DFT results

compound  system  method  remark  EB(Ta 4f7/2) (EF = 0, calibrated to one experimental line) [eV]  Ta 4f7/2 core-level shift with respect to the substrate line [eV]
pristine Ta(110)  surface Ta atom (bonded to H and 10 Ta, and to C and Cl of the adsorbate; 0.1 Å above the adsorbate-free surface's top heavy atom) beside reacted AlMe2Cl (split into C2H5Al (on Ta), H (on Ta) and Cl (on Ta)), coverage 0.81 per nm²  PBEsol ΔSCF on r2SCAN+rVV10 geometries  its lab check passed, but had no case like this; other products may be lower  22.37  0.80